Computed values

DFT (r2SCAN) run on Sr2IrZn3Ga4 [P-4m2] finished: abs. cross section per particle volume (small sphere in water, 400–700 nm) = 21 μm²/μm³, abs. cross section per particle volume (small sphere in water, 700–1350 nm) = 4.4 μm²/μm³
DFT (r2SCAN) run on CrN [P6_3/mmc, No. 194] finished: resistivity × MFP, worst axis = 256 ×10⁻¹⁶ Ω m²